Relaxed structures from a DFT study of interstitial H near the interface of amorphous Al2O3 on bixbyite In2O3(001)

They can include metastable forms and reference structures, such as a clean host or a free molecule. Learned potentials proposed many of the starting structures, and made any amorphous part.

A periodic cell (Al44In48O138), relaxed in r2SCAN:
230
Lattice="10.1571 0 0 0 10.1571 0 0 0 26.5713" pbc="T T T"
O 6.942 1.134 0.003
O 9.579 3.245 0.017
O 6.359 4.094 0.039
O 8.82 6.304 0.012
O 2.071 4.523 0.208
O 3.869 9.485 0.281
In 2.678 7.808 0.973
In 0.215 9.867 1.021
In 7.828 2.723 1.091
In 0.126 4.935 1.086
In 5.264 0.586 1.239
In 2.701 2.768 1.206
In 7.653 7.777 1.161
In 5.364 5.476 1.308
O 9.309 1.256 2.061
O 1.213 6.452 2.109
O 6.308 9.117 2.13
O 4.189 4.055 2.224
O 4.013 6.826 2.332
O 1.715 9.208 2.39
O 3.647 1.343 2.531
O 8.707 4.137 2.469
O 6.812 6.364 2.539
O 9.093 8.69 2.473
O 6.487 1.773 2.614
O 1.347 3.656 2.619
In 7.817 0.147 3.309
In 2.658 5.251 3.312
In 0.481 7.776 3.645
In 9.963 2.68 3.661
In 5.535 7.791 3.684
In 4.907 2.692 3.763
In 2.658 0.167 3.996
In 7.792 5.23 4.072
O 1.343 1.724 4.811
O 6.436 3.689 4.827
O 9.108 6.818 4.794
O 3.998 8.735 4.752
O 8.739 1.282 4.85
O 3.646 4.145 4.899
O 1.726 6.369 4.86
O 6.796 9.208 4.853
O 9.212 4.035 5.247
O 6.317 6.449 5.238
O 1.249 9.12 5.197
O 4.093 1.341 5.267
In 0.148 0.503 6.216
In 2.68 2.709 6.23
In 7.774 2.7 6.231
In 5.218 4.905 6.247
In 0.156 5.591 6.224
In 2.67 7.782 6.218
In 7.758 7.786 6.215
In 5.225 9.974 6.216
O 6.338 1.365 7.173
O 1.263 4.049 7.198
O 4.092 6.442 7.19
O 9.188 9.12 7.174
O 8.729 6.359 7.546
O 3.639 9.207 7.538
O 1.716 1.275 7.57
O 9.115 1.727 7.628
O 6.798 4.127 7.552
O 1.334 6.82 7.639
O 6.408 8.751 7.62
O 4.024 3.663 7.665
In 7.757 0.161 8.409
In 2.678 5.24 8.44
In 0.499 2.692 8.765
In 5.568 2.698 8.781
In 4.865 7.79 8.757
In 9.946 7.779 8.774
In 2.67 0.155 9.11
In 7.766 5.243 9.095
O 6.417 6.825 9.838
O 6.789 1.272 9.932
O 4.011 1.717 9.915
O 9.109 3.648 9.856
O 1.329 8.748 9.893
O 8.722 9.203 9.942
O 1.712 4.108 9.974
O 3.635 6.377 9.957
O 6.369 4.057 10.296
O 9.184 6.422 10.325
O 4.09 9.141 10.314
O 1.239 1.343 10.352
In 5.197 0.517 11.331
In 2.675 2.653 11.345
In 7.789 2.694 11.283
In 0.126 4.856 11.299
In 5.249 5.596 11.28
In 2.684 7.812 11.308
In 7.726 7.782 11.3
In 0.119 9.976 11.336
O 4.134 4.016 12.145
O 1.231 6.412 12.29
O 6.284 9.12 12.252
O 9.167 1.343 12.392
O 6.418 1.808 12.612
O 8.75 4.1 12.636
O 6.793 6.344 12.613
O 1.341 3.617 12.735
O 4.03 6.857 12.684
O 9.098 8.74 12.664
O 1.686 9.161 12.688
O 3.623 1.274 12.828
In 2.718 5.245 13.337
In 7.653 0.108 13.479
In 4.918 2.714 13.85
In 0.407 7.681 13.809
In 10.001 2.687 13.931
In 5.52 7.713 13.956
In 7.851 5.278 14.158
In 2.602 0.027 14.307
O 3.752 4.183 14.779
O 8.918 6.937 14.879
O 6.995 8.902 14.924
O 4.197 9.013 15.023
O 5.853 1.196 15.122
O 1.085 1.359 15.081
O 6.663 3.585 15.072
O 8.692 1.105 15.224
O 2.036 6.242 15.156
O 9.286 4.095 15.34
O 6.114 6.145 15.303
O 1.131 8.843 15.474
Al 7.259 2.026 15.754
Al 8.001 7.999 15.999
Al 4.864 0.112 16.096
Al 10.155 0.129 16.102
O 3.402 1.128 16.24
Al 3.005 4.865 16.226
Al 6.028 4.734 16.315
O 1.552 3.815 16.449
Al 1.625 7.282 16.6
Al 1.979 2.042 16.744
Al 10.124 4.699 16.75
O 9.168 9.005 16.937
O 4.587 4.098 17.127
O 0.084 6.442 17.192
O 0.711 0.993 17.53
O 7.21 2.155 17.488
O 7.418 4.863 17.474
O 2.808 6.119 17.499
O 7.128 7.566 17.474
O 5.795 9.984 17.544
O 1.462 8.349 18.096
O 9.672 3.813 18.299
Al 9.856 7.989 18.352
O 2.509 2.785 18.497
Al 7.91 3.404 18.559
Al 7.485 6.249 18.567
Al 5.971 8.404 18.619
Al 6.603 0.928 18.689
Al 4.204 3.335 18.684
O 4.273 8.25 18.742
Al 0.841 0.561 19.248
Al 2.938 5.875 19.229
Al 1.013 3.476 19.268
Al 2.741 8.631 19.285
O 5.06 1.898 19.441
O 8.912 6.838 19.516
O 6.228 6.774 19.646
O 9.806 9.404 19.624
O 2.528 0.173 19.715
O 4.236 4.79 19.684
O 6.953 9.585 19.652
O 7.852 1.859 19.838
O 6.762 4.071 19.762
O 1.524 4.999 19.942
O 0.394 2.041 20.127
O 2.485 7.213 20.356
Al 4.009 0.9 20.744
Al 5.768 5.394 20.709
Al 8.382 9.59 20.703
Al 6.409 2.639 20.913
Al 9.15 2.23 21.335
Al 8.583 6.618 21.314
Al 1.65 6.073 21.562
O 5.653 1.15 21.69
O 3.053 1.924 21.849
O 7.291 5.59 21.845
O 7.972 8.248 21.829
O 3.745 9.498 21.798
O 9.135 0.51 21.942
O 5.424 3.874 21.939
O 4.55 6.194 21.892
O 7.715 2.877 22.107
O 10.085 6.059 22.079
O 0.042 3.397 22.221
Al 3.949 7.802 22.303
O 2.386 4.59 22.41
Al 1.69 2.859 22.632
Al 4.117 4.676 22.78
O 2.361 7.259 22.861
Al 2.947 0.383 23.053
Al 7.02 4.199 23.105
O 1.319 1.138 23.285
Al 10.039 0.152 23.437
Al 5.845 1.192 23.438
Al 7.043 8.316 23.36
Al 10.044 4.807 23.478
O 5.285 7.979 23.605
O 0.077 8.651 23.961
O 7.011 10.028 23.974
O 4.232 0.987 24.149
O 6.272 2.724 24.194
O 8.438 4.647 24.21
O 5.992 5.395 24.281
O 1.155 3.551 24.405
Al 1.749 7.843 24.445
O 2.617 9.403 24.442
O 3.817 4.178 24.534
O 7.955 7.313 24.466
O 0.777 6.087 24.651
O 9.37 1.111 24.822
Al 5.015 6.789 24.915
Al 2.257 5.006 25.119
Al 7.492 5.739 25.321
Al 7.917 0.309 25.44
Al 5.173 3.284 25.428
O 3.279 6.695 25.402
Al 9.533 7.652 25.359
Al 0.389 2.317 25.471
Al 3.264 0.473 25.642
O 0.987 8.165 26.28
O 8.666 9.091 26.303
O 1.621 1.279 26.366
O 4.23 2.066 26.428
O 6.084 6.841 26.365

A periodic cell (Al88HIn96O276, charge +1), relaxed in HSE06:
461
Lattice="10.1571 10.1571 0 -10.1571 10.1571 0 0 0 26.5713" pbc="T T T"
O -0.604 3.189 0.003
O -8.581 11.281 0.024
O -3.205 11.293 0.038
O -3.73 3.971 0.192
O 1.927 4.51 0.185
O -3.651 14.104 0.21
O -6.306 9.44 0.342
O 3.868 9.455 0.339
O 1.972 14.653 0.257
In 2.671 7.743 0.91
In 0.077 4.943 1.023
In -7.496 7.743 0.956
In -2.307 2.67 1.142
In -2.554 7.755 1.125
In 0.245 9.819 1.051
In -2.182 12.844 1.061
In 0.113 15.118 1.071
In 0.196 19.963 1.099
In 2.699 2.814 1.175
In 5.313 5.395 1.21
In 7.595 7.726 1.151
In -4.908 10.674 1.224
In 2.728 12.943 1.233
In -4.797 5.429 1.276
In 5.278 10.705 1.252
O -0.861 1.218 2.115
O 1.174 6.409 2.121
O 6.302 9.07 2.137
O -3.813 9.157 2.149
O -0.819 11.373 2.089
O -5.995 14.18 2.242
O 1.207 16.578 2.152
O -6.139 6.795 2.337
O 3.988 6.764 2.293
O 4.196 14.198 2.251
O -1.062 8.624 2.449
O 1.723 9.142 2.404
O -8.441 9.153 2.431
O -1.413 4.133 2.474
O -3.357 6.37 2.523
O 3.656 11.487 2.546
O -1.392 14.266 2.477
O -3.393 16.46 2.511
O -1.09 18.79 2.485
O -6.422 11.463 2.551
O 6.486 11.862 2.642
O 1.39 3.594 2.661
O 1.385 13.782 2.675
O -3.501 11.979 2.78
In 2.617 5.25 3.291
In 7.814 10.259 3.338
In 2.663 15.39 3.331
In -2.231 10.187 3.352
H -3.215 12.61 3.479
In 0.495 7.736 3.645
In -0.181 2.664 3.673
In 5.507 7.732 3.655
In -4.632 7.763 3.68
In -0.148 12.826 3.692
In 0.481 17.902 3.665
In 4.915 12.825 3.771
In -5.437 12.871 3.824
In -7.504 10.29 4.002
In 2.667 10.294 3.988
In -2.364 15.378 4.043
In -2.357 5.221 4.056
O 4.003 8.699 4.749
O -3.711 13.737 4.728
O 1.348 1.694 4.832
O -1.05 6.806 4.804
O -6.143 8.728 4.765
O 1.357 11.846 4.841
O 6.446 13.837 4.822
O -1.055 16.947 4.804
O 3.614 4.164 4.946
O 1.724 6.349 4.872
O -3.355 9.176 4.854
O 6.782 9.151 4.852
O -1.399 11.424 4.856
O 8.741 11.419 4.87
O 3.662 14.281 4.918
O 1.729 16.507 4.885
O -3.835 6.43 5.231
O 6.317 6.386 5.222
O -8.906 9.1 5.218
O 1.251 9.102 5.198
O -0.945 4.026 5.25
O -6.104 11.484 5.311
O 4.098 11.473 5.272
O -0.973 14.181 5.253
In 0.141 0.487 6.227
In -2.381 2.691 6.229
In 0.151 5.58 6.227
In -7.487 7.77 6.229
In -2.403 7.764 6.224
In 2.669 7.77 6.218
In 7.748 7.762 6.214
In -4.932 9.959 6.218
In 5.229 9.952 6.208
In 0.168 10.642 6.235
In -2.375 12.843 6.244
In 2.695 12.85 6.238
In 5.224 15.051 6.245
In 0.153 15.732 6.23
In 2.643 2.696 6.275
In -4.953 15.057 6.257
O 1.251 4.047 7.229
O -6.06 6.436 7.198
O 4.09 6.436 7.205
O -0.975 9.116 7.174
O -3.818 11.514 7.171
O 6.338 11.51 7.175
O 1.268 14.198 7.2
O -0.984 19.267 7.172
O -6.518 9.203 7.548
O 3.639 9.199 7.539
O -3.373 14.278 7.524
O -1.431 16.508 7.549
O -1.045 1.724 7.641
O -3.356 4.12 7.558
O -1.425 6.356 7.558
O 1.331 6.811 7.639
O -3.752 8.749 7.619
O 6.404 8.741 7.617
O -8.463 11.427 7.599
O 1.718 11.434 7.586
O -1.037 11.875 7.634
O 1.33 16.965 7.647
O -6.141 13.818 7.677
O 4.029 13.82 7.676
In -2.403 10.316 8.405
In 7.747 10.321 8.402
In 2.683 15.398 8.438
In 2.671 5.247 8.451
In 0.482 2.697 8.787
In -5.297 7.792 8.759
In -0.207 7.782 8.768
In 4.857 7.796 8.758
In -4.594 12.854 8.777
In 0.499 12.86 8.766
In 5.577 12.861 8.78
In -0.21 17.942 8.764
In -2.389 5.246 9.1
In -7.485 10.32 9.118
In 2.68 10.321 9.111
In -2.396 15.405 9.087
O -3.742 6.828 9.836
O 6.411 6.824 9.83
O -1.043 3.672 9.885
O 1.33 8.758 9.885
O -1.433 9.21 9.928
O 8.723 9.215 9.925
O -3.369 11.445 9.926
O 6.795 11.45 9.934
O -6.146 11.89 9.934
O 4.016 11.891 9.928
O -1.05 13.825 9.854
O 1.324 18.919 9.89
O 1.705 4.128 9.993
O 3.631 6.39 9.965
O 1.704 14.286 9.975
O 3.633 16.547 9.961
O -3.788 4.073 10.303
O -0.962 6.434 10.331
O -6.074 9.156 10.316
O 4.086 9.157 10.313
O 1.253 11.522 10.349
O -3.797 14.226 10.281
O -0.97 16.593 10.319
O 1.253 1.367 10.363
In -2.372 2.725 11.289
In 0.144 4.89 11.321
In -4.907 5.616 11.285
In 5.248 5.612 11.28
In -7.477 7.827 11.305
In -2.432 7.793 11.281
In 2.683 7.827 11.307
In 7.724 7.802 11.273
In 0.119 10.001 11.299
In -4.966 10.692 11.326
In 5.196 10.7 11.323
In 2.678 12.847 11.343
In -2.378 12.875 11.272
In 0.134 15.044 11.296
In 0.115 20.162 11.307
In 2.678 2.691 11.357
O -3.868 9.144 12.218
O 6.294 9.154 12.22
O -6.02 14.204 12.177
O 4.128 14.21 12.162
O 1.232 16.595 12.34
O -0.98 1.384 12.382
O 1.242 6.436 12.361
O -0.986 11.533 12.364
O -3.355 6.372 12.608
O -1.061 8.774 12.63
O 1.679 9.201 12.649
O -3.741 11.972 12.621
O 6.417 11.987 12.622
O -1.411 14.284 12.621
O -3.356 16.533 12.591
O -1.064 18.938 12.626
O -1.392 4.131 12.658
O -6.131 6.883 12.683
O 4.033 6.883 12.682
O -8.477 9.202 12.662
O 1.349 13.816 12.736
O 1.369 3.663 12.77
O 3.624 11.48 12.836
O -6.54 11.477 12.851
In 2.75 5.281 13.405
In -2.483 10.293 13.419
In 7.675 10.306 13.428
In 2.725 15.438 13.38
In 0.39 7.756 13.795
In 4.922 12.918 13.844
In 0.396 17.919 13.788
In -0.158 2.744 13.935
In -4.649 7.757 13.931
In 5.525 7.756 13.921
In -5.232 12.895 13.853
In -0.171 12.893 13.904
In -2.284 15.476 14.141
In -2.274 5.323 14.166
In -7.605 10.234 14.291
In 2.563 10.231 14.266
O 3.903 4.304 14.835
O 3.811 14.417 14.805
O -1.233 17.149 14.849
O -1.233 6.991 14.881
O -3.176 8.964 14.863
O 6.989 8.966 14.865
O -6 9.07 14.988
O 4.18 9.079 14.971
O 1.064 1.429 15.1
O -3.424 3.606 15.089
O 1.058 11.574 15.064
O -3.441 13.721 15.064
O 6.133 6.156 15.242
O -1.484 11.286 15.189
O 8.681 11.297 15.2
O -4.37 11.407 15.208
O 5.818 11.448 15.178
O 2.126 16.448 15.246
O -4.039 6.168 15.259
O 2.155 6.282 15.256
O -0.819 14.33 15.311
O -0.785 4.17 15.371
O 1.117 8.914 15.416
O 1.095 19.072 15.437
Al -2.911 12.156 15.782
Al 7.269 12.192 15.789
Al -2.172 8.08 15.94
Al 8.01 8.076 15.928
Al 4.794 10.342 16.046
Al -0.016 0.186 16.102
Al -5.398 10.311 16.097
Al -0.015 10.336 16.077
O 3.345 11.339 16.24
Al -4.167 14.881 16.213
Al -4.121 4.762 16.265
Al 3.102 4.961 16.305
O -6.825 11.337 16.289
Al 3.043 15.092 16.277
O 1.587 14.032 16.411
O 1.653 3.895 16.453
Al 1.73 7.324 16.663
Al 1.911 12.254 16.708
Al 0.034 14.934 16.709
Al 1.651 17.454 16.67
Al 1.917 2.108 16.766
Al 0.1 4.781 16.755
O -1.016 9.059 16.9
O -1.027 19.225 16.916
O 4.632 14.267 17.118
O 0.189 6.512 17.223
O -5.522 14.246 17.162
O 0.088 16.663 17.199
O 7.059 7.62 17.34
O -2.68 4.903 17.405
O -3.107 7.628 17.359
O -2.724 15.023 17.361
O 0.63 1.083 17.55
O 5.656 9.981 17.512
O 0.628 11.244 17.516
O 3.039 6.233 17.605
O -4.608 9.908 17.594
O -2.862 12.214 17.55
O 7.336 12.264 17.557
O 2.832 16.274 17.635
O 1.467 8.559 17.977
O 1.434 18.644 18.032
Al -0.278 8.148 18.327
O -0.416 14.093 18.299
Al -0.334 18.277 18.35
Al -2.128 3.51 18.427
O -0.355 3.972 18.379
Al -2.574 6.35 18.4
Al -2.183 13.638 18.398
Al -2.683 16.454 18.379
O 2.428 2.803 18.534
Al 5.89 8.423 18.468
O 2.446 12.936 18.453
Al 4.166 13.358 18.549
Al -4.319 8.311 18.579
Al -6.009 13.389 18.612
Al -3.662 10.985 18.712
Al 6.54 11.022 18.71
O 4.203 8.216 18.933
O -6.026 7.98 18.975
O 5.964 6.5 19.236
Al 3.804 6.418 19.304
Al -7.569 8.701 19.344
Al 2.599 8.761 19.29
Al -9.408 10.848 19.285
Al 0.747 10.879 19.258
Al 1.082 13.752 19.323
O -3.939 6.612 19.417
O -1.255 6.98 19.433
O -5.149 11.992 19.404
O 5.003 11.967 19.363
Al 3.33 16.358 19.392
O -1.379 17.102 19.43
Al 1.102 3.579 19.482
O -3.346 9.425 19.589
O 6.84 9.422 19.565
O -0.416 9.541 19.596
O -0.427 19.674 19.617
O -3.216 3.916 19.728
O 4.205 4.59 19.72
O -3.254 14.078 19.707
O 4.287 14.714 19.658
O -7.704 10.406 19.765
O 2.436 10.44 19.777
O -2.446 11.618 20.039
O 7.707 11.603 20.044
O 2.214 7.266 20.12
O 0.284 2.161 20.208
O 0.289 12.364 20.154
O 1.866 15.044 20.22
O 2.109 17.477 20.309
O 1.822 4.725 20.63
Al -4.219 5.311 20.587
Al -1.93 9.851 20.642
Al -4.248 15.454 20.614
Al 8.234 9.852 20.658
Al -6.236 11.16 20.783
Al 3.947 11.18 20.764
Al -3.698 12.726 20.908
Al 6.526 12.732 20.929
O -5.875 6.241 21.218
O 4.392 6.369 21.195
Al -1.65 6.818 21.227
Al -1.601 16.951 21.246
Al 1.568 6.322 21.444
Al 3.708 14.396 21.422
Al 3.614 4.22 21.494
Al -0.918 12.432 21.539
O -7.074 12.587 21.527
O 3.109 12.632 21.517
Al -0.833 2.272 21.642
Al 1.66 16.311 21.629
O -2.869 5.693 21.737
O -4.626 11.374 21.744
O 5.55 11.393 21.735
O -2.875 15.862 21.697
O -2.295 8.399 21.791
O 7.885 8.383 21.793
O -6.412 9.479 21.778
O 3.738 9.511 21.779
O -4.728 14.101 21.792
O 5.466 14.098 21.793
O -0.141 6.18 21.951
O -0.992 10.703 22.006
O 9.163 10.692 22.043
O -0.115 16.275 21.983
O -2.354 2.973 22.11
O -2.42 13.117 22.096
Al -6.175 7.701 22.188
Al 4.009 7.743 22.217
O 0.131 13.544 22.495
O 0.223 3.394 22.574
O 2.481 14.829 22.661
O 2.372 7.309 22.751
Al 1.817 13.025 22.791
Al 1.898 2.794 22.924
O 2.397 17.496 22.864
O -8.672 11.081 22.951
O 1.478 11.145 22.957
Al -3.206 4.254 23.082
O 2.799 4.457 23.078
Al -3.244 14.39 23.078
Al -7.227 10.115 23.203
Al 2.934 10.192 23.189
Al -3.238 8.32 23.339
Al 6.942 8.311 23.341
Al 0 0.049 23.417
Al -0.183 4.992 23.357
Al -0.008 10.245 23.392
Al -0.203 15.112 23.385
O -4.945 7.73 23.489
O 5.227 7.753 23.517
Al -4.455 11.35 23.485
Al 5.735 11.356 23.481
O 0.124 8.579 23.936
O -3.284 10.036 24.012
O 6.896 10.028 23.99
O 0.113 18.705 23.97
O -1.705 4.725 24.137
O -6.072 11.064 24.133
O 4.111 11.092 24.125
O -1.737 14.849 24.142
O -4.017 5.397 24.183
O -3.998 12.874 24.2
O 6.18 12.892 24.175
O -4.046 15.537 24.176
O -2.207 7.432 24.432
O -2.204 17.555 24.432
O 0.899 5.859 24.494
Al 1.77 7.66 24.473
Al 1.755 17.835 24.541
O 2.527 9.315 24.605
O 1.672 13.306 24.576
O 0.865 16.012 24.55
O 1.683 3.001 24.697
O -7.669 9.327 24.665
O -0.672 1.013 24.807
O -0.683 11.211 24.787
Al -5.324 6.346 24.897
Al 4.854 6.37 24.915
Al 2.404 4.775 25.022
Al 2.334 15.011 25.141
Al -2.641 5.852 25.219
Al -2.654 15.986 25.23
O 4.115 14.733 25.279
O 3.159 6.809 25.373
Al -0.691 7.803 25.383
Al -2.246 10.508 25.396
Al 7.914 10.487 25.397
Al -0.705 17.933 25.412
Al 0.501 12.391 25.542
O 3.137 16.951 25.459
Al 0.442 2.196 25.626
O 4.194 4.611 25.562
Al -4.847 13.402 25.639
Al 5.267 13.416 25.584
Al 3.237 10.603 25.733
Al -6.962 10.604 25.752
O -4.122 6.727 26.299
O 6.065 6.721 26.295
O 0.895 8.075 26.306
O 8.606 9.131 26.336
O -1.532 9.156 26.32
O 0.878 18.215 26.345
O 4.217 12.147 26.437
O -1.354 6.358 26.515
O 1.601 11.302 26.501
O 6.937 11.302 26.543
O -5.926 12.121 26.455
O -0.511 13.387 26.529
O -1.354 16.488 26.534
